Calculated properties

Compound; Symmetry; System; Method; Remark; Result
Ge2O3Zn; No. 12; -; LAK; -; effective mass of electrons 0.89 m₀
Cr3O12W; No. 6; -; vdW-DF-cx; doubtful: it includes the strain energy of another functional's geometry; formation energy -1.84 eV/atom
Al5PtW2; No. 123; -; EAM (force field); -; mean atomic volume 16.6 Å3/atom
In5BSbPAs4; Pm; -; HSE06+D3(BJ); doubtful: the step to a band edge, which was taken from another method's bands, may not hold here; calculated band gap 0.00 eV
TiTaMo6; P4/mmm; +3% uniaxial strain along [100]; SevenNet-l3i5 (machine-learned potential); -; "strain energy 5.519 meV/atom; axial stress under uniaxial loading (tensile positive) 3.658 GPa"
C4Hf2NbTa; No. 10; -; DFT-PBE; -; "unit-cell parameter a 5.575 angstrom; b-axis length 3.218 angstrom; lattice parameter c 5.593 angstrom; ρ 11.91 g/cm3; average nearest-neighbour interatomic distance 2.264 angstrom"
ilmenite CdSnO3; R-3; -; SevenNet-l3i5 (machine-learned potential); -; mean atomic volume 13.6 Å3/atom
BN4Sc3; No. 6; under 9 GPa pressure; optB86b-vdW; -; harmonic mean of the directional hole effective masses 1.063 m₀